Calculated properties

formula  symmetry  case  functional  remark  CBM effective mass [m₀]  experiment
β-Si3N4  P63/m  -1.5% biaxial strain in the (10-10) plane  WC  -  0.66  Si3N4 (amorphous): electron mass 0.5 m_e (film, approximate value)
ZrSSe  -  2D slab  MS2  doubtful: the k-points may have missed a band edge, or a crossing of bands  0.84  -
thortveitite-type Cd2As2O7  C2/m  -  DFT (PBEsol)  -  0.27  -
Ga4TeSe3  P-3m1, No. 164  P-3m1 site ordering, fraction of unlike pairs = 17%  PBE+D3(BJ)  -  0.09  -
Sc2GaAlO6  Cm, No. 8  -  LAK  -  0.55  -
hafnium germanate  Pmmn, No. 59  -  SCAN  -  0.29  -
Al2PAs  Cm  -  DFT (PBE)  doubtful  0.32  -
CdZnSe2  P3m1, No. 156  shear strain of +3% between the [1-100] and [0001] directions  DFT (PBEsol)  doubtful: the differences between the cells may be largely numerical noise or rounding  0.07  -